How well do first-principles methods describe URuGa5 (P4/mmm)?

### Lattice constant c
| source | value | notes |
|---|---|---|
| DFT (PBEsol) | 6.673 Å | calculated |
| measured | 6.8 Å | HoGa5Co type |